Calculations on In7Ag [P-6m2] with r2SCAN+SOC (remark: doubtful: it includes the strain energy of another functional's geometry) yield a mixing energy relative to Ag and In in the P63/mmc structure of 41.58 meV/atom.